Calculated properties

Task: estimate the HSE06 ΔSCF on r²SCAN geometries result for a nearest-neighbor As(Te)–Cl(Te) pair in sphalerite-type cadmium telluride (charge 0, atom: As with 4 Cd at 2.54 to 2.60 Å, part of the defect) (remark: such values missed their lab check).
Answer: As 3d core-level binding energy shift relative to substitutional As on the Te site in charge state -1 0.37 eV

Q: What does r²SCAN ΔSCF give for a nearest-neighbor As(N)–Ca(Ga) pair in wurtzite gallium nitride (charge +3, atom: As with 2 N at 1.89 to 2.18 Å, 1 Ga at 2.39 Å and 1 Ca at 2.62 Å, part of the defect) (remark: such values missed their lab check)?
A: The As 3d core-level binding energy shift relative to substitutional As on the Ga site in charge state +2 is -1.83 eV, the initial-state contribution to the As 3d core-level shift relative to substitutional As on the Ga site in charge state +2 is -1.61 eV and the final-state contribution to the As 3d core-level shift relative to As on the Ga site in charge state +2 is -0.22 eV.

Task: estimate the HSE06 ΔSCF result for an As atom (bonded to 1 Ga at 2.52 Å and 2 In at 2.59 to 2.63 Å; 2.7 Å from the defect's centre; 1.9 Å into the In0.5Ga0.5As from the interface) at a Ga dangling bond (backed by two As and one O) with Si in place of the Ga (charge 0; 0.2 Å into the In0.5Ga0.5As from the interface) in a stack of Al2O3 on cation-terminated In0.5Ga0.5As(001) (remark: atoms' shifts narrowly missed their lab check; one small model of the interface; the alloy is an ordered stand-in).
Answer: ΔBE (As 3d, same atom, with defect minus without) -0.13 eV

Task: estimate the PBEsol ΔSCF on r²SCAN geometries result for a nearest-neighbor Be(Ga)–H(i) pair in cubic gallium arsenide (charge 0, atom: As with 1 Be at 2.23 Å and 3 Ga at 2.45 Å, 2.2 Å from the defect) (remark: such values missed their lab check; one k-point can split like atoms by about 0.3 eV).
Answer: As 3d core-level shift relative to the perfect crystal -0.13 eV

Q: What does r²SCAN ΔSCF give for S on As's site next to interstitial H in CuAu-I ordered InGaAs2 [P-4m2] (In and Ga in alternate (001) planes (the real alloy is mostly random), charge 0, atom: As with 2 Ga at 2.45 to 2.46 Å and 2 In at 2.61 to 2.64 Å, 3.0 Å from the defect) (remark: such values missed their lab check; one k-point can split like atoms by about 0.3 eV)?
A: The As 3d core-level shift relative to the perfect crystal is -0.13 eV, the initial-state contribution to the As 3d core-level shift relative to the perfect crystal is -0.15 eV and the ΔEB(As 3d) due to final-state effects (vs. the pristine host) is 0.02 eV.

Q: What does PBEsol ΔSCF on HSE06 geometries give for an As atom (bonded to 2 Ga at 2.52 to 2.57 Å and 1 As at 2.53 Å; 0.0 Å from the defect's centre; 0.7 Å into the GaAs from the interface) at an As dangling bond (backed by two Ga and one As) (charge -1; 0.7 Å into the GaAs from the interface) in a stack of overlayer of Al2O3 on (001)-oriented GaAs terminated by arsenic atoms (remark: atoms' shifts narrowly missed their lab check; one small model of the interface)?
A: The shift in the arsenic 3d core-electron binding energy from its mean inside the pristine GaAs is -0.05 eV, the initial-state component of the As 3d binding-energy shift, referenced to the average peak position inside the pristine GaAs is -0.01 eV and the As 3d core-level shift due to final-state screening, measured from the interior average of the GaAs with the defect absent is -0.04 eV.

Q: What does r²SCAN ΔSCF give for O on As's site next to O on As's site in zinc-blende AlAs [F-43m] (charge +2, atom: As with 4 Al at 2.45 to 2.58 Å, 3.8 Å from the defect) (remark: such values missed their lab check; one k-point can split like atoms by about 0.3 eV)?
A: The As 3d core-level shift relative to the perfect crystal is 0.64 eV, the initial-state contribution to the As 3d core-level shift relative to the perfect crystal is 0.69 eV and the ΔEB(As 3d) due to final-state effects (vs. the pristine host) is -0.05 eV.

Q: What does r²SCAN ΔSCF give for a nearest-neighbor As(Si)–Cl(C) pair in 4H-silicon carbide [P63mc, #186] (4H polytype, charge 0, on the Si site with 4 C at 1.89 to 1.90 Å and the C site with 4 Si at 1.88 to 1.90 Å, atom: As with 3 C at 1.91 to 1.92 Å and 3 Si at 2.52 Å, part of the defect) (remark: such values missed their lab check; less sure, as charge may have moved towards the hole)?
A: The As 3d core-level binding energy shift relative to substitutional As on the Si site in charge state +1 is -1.78 eV and the final-state contribution to the As 3d core-level shift relative to As on the Si site in charge state +1 is -0.15 eV.